+2 charged peroxide defect (self-trapped holes) in amorphous InGaZnO4 with a low density of 5.53 g cm⁻³, on atoms within a few Å of an O site at the top of the valence band, originally bonded to Ga at 2.00 Å, Zn at 2.06 Å, In at 2.08 Å, In at 2.16 Å / DFT-HSE06 (remark: a learned potential made the glass; not checked against measurements, and a related check on crystals missed; a single hole may be bound too weakly; one site in one model; includes a lasting rearrangement of the glass; a lower form of another sort isn't counted) / effective U of the defect -0.22 eV
N_O in amorphous In-Ga-Zn-O (In:Ga:Zn = 10:1:1), at an O site originally bonded to In at 2.15 Å, In at 2.15 Å, In at 2.21 Å, In at 2.21 Å / DD-PBE0 (remark: a learned potential made the glass; not checked against measurements, and a related check on crystals missed; a single hole may be bound too weakly; one site in one model) / effective U of the defect -0.10 eV
interstitial O in amorphous In-Ga-Zn-O with an In:Ga:Zn atomic ratio of 2:3:1, at a site where it rests at charge 0 as a peroxide ion, with O bonded to Ga at 2.06 Å, Ga at 2.24 Å, In at 2.28 Å, and O bonded to In at 2.19 Å, In at 2.45 Å / HISS (remark: a learned potential made the glass; not checked against measurements, and a related check on crystals missed; a single hole may be bound too weakly; one site in one model) / effective U of the defect -0.65 eV
Si vacancy near the interface of SiO2 on Si(001) under 1.5% biaxial tension, 7.6 Å into the Si from interface 1, at a site bonded to 4 Si / HISS (remark: one site in one model; the defect moves or rebonds away from this site; the same calculation in HSE06 missed its lab check) / spacing of the (q/q−1) and (q+1/q) charge transition levels, U_eff = ε(q/q−1) − ε(q+1/q), at q = -1 0.59 eV
interstitial C near the interface of SiO2 on the polar faces of 4H-SiC, 0.5 Å into the 4H-SiC from interface 1, the Si face, (0001), of 4H-SiC against SiO2, bonded to 2 C + 1 Si at charge +2, bonded to 1 C + 3 Si at charge -2 / TASK (remark: one site in one model; the same calculation in HSE06 missed its lab check) / spacing of the (q/q−1) and (q+1/q) charge transition levels, U_eff = ε(q/q−1) − ε(q+1/q), at q = +1 0.17 eV
V_N near the Si3N4/Al0.25Ga0.75N interface on the polar faces of Al0.25Ga0.75N, 5.3 Å into the amorphous Si3N4 from interface 2, the N face, (000-1), of Al0.25Ga0.75N against Si3N4, at a site bonded to 3 Si / DFT-HSE06 (remark: one site in one model; includes a wider rearrangement of the stack; not converged with the cell's size; this method missed its lab check) / spacing of the (q/q−1) and (q+1/q) charge transition levels, U_eff = ε(q/q−1) − ε(q+1/q), at q = +2 -0.37 eV
interstitial O in amorphous In2O3, at a site where it rests at charge 0 as a peroxide ion, with O bonded to In at 2.16 Å, In at 2.22 Å, and O bonded to In at 2.11 Å, In at 2.33 Å, In at 2.53 Å / DD-PBE0 (remark: a learned potential made the glass; not checked against measurements, and a related check on crystals missed; a single hole may be bound too weakly; one site in one model) / effective U of the defect -0.72 eV
N-doped amorphous In-Zn-O (one N_O, In:Zn = 1:1), at an O site originally bonded to Zn at 1.95 Å, In at 2.07 Å, Zn at 2.08 Å, In at 2.14 Å / DFT-HSE06 (remark: a learned potential made the glass; not checked against measurements, and a related check on crystals missed; a single hole may be bound too weakly; one site in one model) / effective U of the defect 0.04 eV
vacant O site near the boundary between non-crystalline Al2O3 and non-crystalline SiO2, 2.1 Å into the amorphous Al2O3 from interface 2, at a site bonded to 3 Al / DFT-HSE06 (remark: one site in one model; includes a wider rearrangement of the stack; this method missed its lab check) / spacing of the (q/q−1) and (q+1/q) charge transition levels, U_eff = ε(q/q−1) − ε(q+1/q), at q = 0 2.68 eV
interstitial O near the interface of Si4O5N2 on Si(001), 5.0 Å into the amorphous Si4O5N2 from interface 2, bonded to 1 N + 1 Si at charge 0, bonded to 2 Si at charge -2 / TASK (remark: one site in one model; not converged with the cell's size; its depth differs with its charge; the same calculation in HSE06 missed its lab check) / spacing of the (q/q−1) and (q+1/q) charge transition levels, U_eff = ε(q/q−1) − ε(q+1/q), at q = -1 0.00 eV
hole-induced peroxide defect (self-trapped holes, net charge +2) in amorphous In-Ga-Zn oxide of atomic ratio In:Ga:Zn = 4:2:3, on atoms within a few Å of an O site at the top of the valence band, originally bonded to Zn at 1.90 Å, In at 2.04 Å, In at 2.17 Å / DFT-HSE06 (remark: a learned potential made the glass; not checked against measurements, and a related check on crystals missed; a single hole may be bound too weakly; one site in one model) / effective U of the defect -0.83 eV
O2 molecule at an interstitial site in amorphous InGaZnO with an In:Ga:Zn ratio of 3:1:2, at a site beside a void where it rests at charge 0 as a triplet O2 molecule, with O bonded to no metal, and O bonded to no metal / DFT-r2SCAN (remark: a learned potential made the glass; not checked against measurements, and a related check on crystals missed; one site in one model; in a larger cell the conduction band may take its electrons) / effective U of the defect 0.41 eV
holes self-trapped as a peroxide in the +2 charge state in amorphous indium gallium oxide (In:Ga atomic ratio 1:5), on atoms within a few Å of an O site at the top of the valence band, originally bonded to Ga at 1.82 Å, Ga at 2.07 Å, In at 2.08 Å / HISS (remark: a learned potential made the glass; not checked against measurements, and a related check on crystals missed; a single hole may be bound too weakly; one site in one model; a lower form of another sort isn't counted) / effective U of the defect -0.39 eV
Ga vacancy near the interface of Al2O3 on GaN(0001), 4.2 Å into the GaN from interface 2, the N face, (000-1), of GaN against Al2O3, at a site bonded to 4 N / HISS (remark: one site in one model; the defect moves or rebonds away from this site; includes a wider rearrangement of the stack; not converged with the cell's size; an unsure charge correction; the same calculation in HSE06 missed its lab check) / spacing of the (q/q−1) and (q+1/q) charge transition levels, U_eff = ε(q/q−1) − ε(q+1/q), at q = +3 1.09 eV
holes self-trapped as a peroxide in the +2 charge state in amorphous gallium zinc oxide (Ga:Zn atomic ratio 2:1), on atoms within a few Å of an O site at the top of the valence band, originally bonded to Ga at 1.82 Å, Zn at 1.90 Å, Zn at 1.93 Å / DFT-HSE06 (remark: a learned potential made the glass; not checked against measurements, and a related check on crystals missed; a single hole may be bound too weakly; one site in one model) / effective U of the defect -0.78 eV
interstitial O near the a-Al2O3/a-InGaZnO4 interface, 0.8 Å into the amorphous InGaZnO4 from interface 1, bonded to 1 O at charge +2, bonded to 1 Al + 1 Ga + 1 Zn at charge -2 / DFT-HSE06 (remark: one site in one model; includes a wider rearrangement of the stack; the defect moves or rebonds away from this site; not converged with the cell's size; this method missed its lab check) / spacing of the (q/q−1) and (q+1/q) charge transition levels, U_eff = ε(q/q−1) − ε(q+1/q), at q = 0 0.40 eV / spacing of the (q/q−1) and (q+1/q) charge transition levels, U_eff = ε(q/q−1) − ε(q+1/q), at q = -1 -1.30 eV
model 2 of the a-SiO2/a-InGaZnO4 interface with a nearby oxygen vacancy, 3.4 Å into the amorphous InGaZnO4 from interface 2, at a site bonded to 1 Ga + 1 In + 1 Zn / TASK (remark: one site in one model; includes a wider rearrangement of the stack; a lower structure may be missing; the same calculation in HSE06 missed its lab check) / spacing of the (q/q−1) and (q+1/q) charge transition levels, U_eff = ε(q/q−1) − ε(q+1/q), at q = +1 -0.26 eV
an interstitial O2 molecule in amorphous In-Ga-Zn oxide (In:Ga:Zn = 1:3:6), at a site beside a void where it rests at charge 0 as a triplet O2 molecule, with O bonded to no metal, and O bonded to Zn at 2.43 Å / HSE06 (relaxed in HSE06) (remark: a learned potential made the glass; not checked against measurements, and a related check on crystals missed; one site in one model) / effective U of the defect 0.17 eV
N-doped amorphous In-Ga-O (one N_O, In:Ga = 1:2), at an O site originally bonded to Ga at 1.88 Å, Ga at 1.94 Å, Ga at 2.03 Å, Ga at 2.07 Å / HISS (remark: a learned potential made the glass; not checked against measurements, and a related check on crystals missed; a single hole may be bound too weakly; one site in one model) / effective U of the defect -0.30 eV
hole-induced peroxide defect (self-trapped holes, net charge +2) in amorphous In-Ga-Zn oxide of atomic ratio In:Ga:Zn = 1:1:2, on atoms within a few Å of an O site at the top of the valence band, originally bonded to Zn at 1.93 Å, Zn at 1.97 Å, Zn at 1.98 Å, Zn at 2.04 Å / HSE06 (relaxed in HSE06) (remark: a learned potential made the glass; not checked against measurements, and a related check on crystals missed; one site in one model) / effective U of the defect -0.77 eV
hole-induced peroxide defect (self-trapped holes, net charge +2) in amorphous In-Ga-Zn oxide of atomic ratio In:Ga:Zn = 4:1:1, on atoms within a few Å of an O site at the top of the valence band, originally bonded to Zn at 2.01 Å, Zn at 2.02 Å, In at 2.13 Å, In at 2.27 Å / DFT-HSE06 (remark: a learned potential made the glass; not checked against measurements, and a related check on crystals missed; a single hole may be bound too weakly; one site in one model) / effective U of the defect -1.03 eV
one N atom replacing one O atom in a-Ga2O3, at an O site originally bonded to Ga at 1.86 Å, Ga at 1.90 Å, Ga at 1.92 Å / HSE06 (relaxed in HSE06) (remark: a learned potential made the glass; not checked against measurements, and a related check on crystals missed; one site in one model) / effective U of the defect -0.24 eV
vacant O site near the boundary between non-crystalline Al2O3 and non-crystalline In3GaZn2O8, 0.6 Å into the amorphous In3GaZn2O8 from interface 2, at a site bonded to 1 Al + 1 Ga + 1 In / DFT-r2SCAN (remark: one site in one model; not converged with the cell's size; a lower structure may be missing; the same calculation in HSE06 missed its lab check) / spacing of the (q/q−1) and (q+1/q) charge transition levels, U_eff = ε(q/q−1) − ε(q+1/q), at q = +1 -0.37 eV
interstitial O in amorphous In-Ga-Zn-O with an In:Ga:Zn atomic ratio of 1:4:1, at a site where it rests at charge 0 as a peroxide ion, with O bonded to Ga at 2.03 Å, Ga at 2.10 Å, and O bonded to Zn at 2.03 Å, In at 2.17 Å, In at 2.25 Å / DFT-r2SCAN (remark: a learned potential made the glass; not checked against measurements, and a related check on crystals missed; a single hole may be bound too weakly; one site in one model) / effective U of the defect -0.31 eV
interstitial H near the interface of HfO2/SiO2 on Si0.5Ge0.5(001) strained to Si, 6.7 Å into the Si0.5Ge0.5 from interface 1, the upper (001) face of Si0.5Ge0.5 against SiO2, bonded to 1 Ge + 1 Si at charge +1, bonded to 1 Si at charge -1 / HISS (remark: one site in one model; includes a wider rearrangement of the stack; its depth differs with its charge; the same calculation in HSE06 missed its lab check) / spacing of the (q/q−1) and (q+1/q) charge transition levels, U_eff = ε(q/q−1) − ε(q+1/q), at q = 0 -0.50 eV
an O vacancy near the interface of amorphous ZrO2 on amorphous Al2O3, 1.1 Å into the amorphous Al2O3 from interface 2, at a site bonded to 2 Al + 1 Zr / DFT-r2SCAN (remark: one site in one model; a lower structure may be missing; the same calculation in HSE06 missed its lab check) / spacing of the (q/q−1) and (q+1/q) charge transition levels, U_eff = ε(q/q−1) − ε(q+1/q), at q = +1 -0.40 eV
N vacancy near the interface of SiO2 on Si3N4, 1.8 Å into the amorphous Si3N4 from interface 1, at a site bonded to 3 Si / TASK (remark: one site in one model; the defect moves or rebonds away from this site; the same calculation in HSE06 missed its lab check) / spacing of the (q/q−1) and (q+1/q) charge transition levels, U_eff = ε(q/q−1) − ε(q+1/q), at q = 0 -0.42 eV
Si dangling bond back-bonded to two Si and one O near the HfSiO4/Si(001) interface, 0.6 Å into the Si from interface 2, the lower (001) face of Si against HfSiO4 / DFT-r2SCAN (remark: one site in one model; a nearby site is lower; a lower state of another sort isn't counted; the same calculation in HSE06 failed its lab check) / spacing of the (q/q−1) and (q+1/q) charge transition levels, U_eff = ε(q/q−1) − ε(q+1/q), at q = 0 0.80 eV
O2 as a molecular interstitial in an amorphous oxide with cation composition In:Zn = 1:3, at a site beside a void where it rests at charge 0 as a triplet O2 molecule, with O bonded to no metal, and O bonded to no metal / HSE06 (relaxed in HSE06) (remark: a learned potential made the glass; not checked against measurements, and a related check on crystals missed; one site in one model) / effective U of the defect -0.09 eV
N on O's site in amorphous In-Ga-Zn oxide (In:Ga:Zn = 1:3:2), at an O site originally bonded to Ga at 1.84 Å, Zn at 1.98 Å, Ga at 2.01 Å, Zn at 2.16 Å / DFT-HSE06 (remark: a learned potential made the glass; not checked against measurements, and a related check on crystals missed; a single hole may be bound too weakly; one site in one model) / effective U of the defect -0.77 eV
O interstitial in an amorphous In-Zn mixed oxide (In:Zn = 1:2 by moles of metal), at a site where it rests at charge 0 as a peroxide ion, with O bonded to Zn at 1.99 Å, In at 2.13 Å, Zn at 2.45 Å, and O bonded to Zn at 2.08 Å, In at 2.30 Å, In at 2.31 Å / HSE06 (relaxed in HSE06) (remark: a learned potential made the glass; not checked against measurements, and a related check on crystals missed; one site in one model; includes a lasting rearrangement of the glass) / effective U of the defect -1.55 eV
N on O's site in amorphous In-Ga-Zn oxide (In:Ga:Zn = 2:2:1), at an O site originally bonded to Ga at 1.86 Å, Ga at 1.92 Å, In at 2.17 Å / HSE06 (relaxed in HSE06) (remark: a learned potential made the glass; not checked against measurements, and a related check on crystals missed; one site in one model) / effective U of the defect 0.15 eV